First-principles data

* orthorhombic ScPdB₄ (Pbam): DFT (r2SCAN) optical absorption per unit volume of a small spherical particle in water between 400 and 700 nm 14 μm²/μm³, optical absorption per unit volume of a small spherical particle in water between 700 and 1350 nm 7.8 μm²/μm³